Task: estimate the r2SCAN result for CsRuClO6 in P-1.
Answer: V/N 19.2 A^3/atom

Q: What does r2SCAN+U give for NaCa₅Ni₄O₁₂ in C2, no. 5?
A: The V/N is 11.1 A^3/atom.